Compound; Space group; Theory; Static permittivity
Cu2HgSiSeS3; Cm; r2SCAN; 13.8
Ba₃O₂S; P-3m1, #164; r2SCAN; 43.9
In₂GeS; I-42d, #122; r2SCAN and r2SCAN+rVV10; 16.8
Zr2Pd2AlBi; I-42d; r2SCAN; 24.6